Calculated properties

compound  symmetry  case  method  remark  result
3C-SiC  F-43m  Cu on Si's site, 3C polytype, charge +1, spin 1, about C3v symmetry, nucleus: C with 3 Si at 1.87 to 1.89 Å and 1 Cu at 2.00 Å, 2.0 Å from the atom with the most spin, mean of 3 alike  DD-PBE0 on HSE06 geometries  -  isotropic ¹³C hyperfine coupling constant 21.9 MHz; ¹³C anisotropic hyperfine parameter b (A∥ = a + 2b) 16.3 MHz; atomic spin population (Voronoi partitioning) 0.356 electrons
diamond (carbon)  -  complex of the C self-interstitial and substitutional Si (C_i–Si_C), charge +1, spin 1/2, about Cs symmetry, nucleus: C with 4 C at 1.36 to 1.54 Å, 2.31 Å from the atom with the most spin  r2SCAN on HSE06 geometries  in a test radical the isotropic part was over 25% off the all-electron value  isotropic ¹³C hyperfine coupling constant 37.4 MHz; ¹³C anisotropic hyperfine parameter b (A∥ = a + 2b) 3.46 MHz